Computed values

Q: What does r²SCAN give for an O atom (bonded to 2 In and 2 Zn; 3.39 Å from the defect) at interstitial H (charge +1; as a hydroxyl; nearest metals In at 2.5 Å, Zn at 2.5 Å, Zn at 2.7 Å, Zn at 2.7 Å and In at 2.7 Å) in non-crystalline InGaZnO4 formed by cooling at 270 kelvin per picosecond (remark: not checked against measurements; a learned potential made the glass; without the cell's charged background, about 0.2 eV higher per unit of positive charge; with the core hole its sign may differ)?
A: The initial-state contribution to the O 1s binding energy shift from the average over O atoms in the defect-free film is 0.18 eV and the initial-state oxygen 1s core-electron binding energy minus that of the same atom without the defect is 0.17 eV.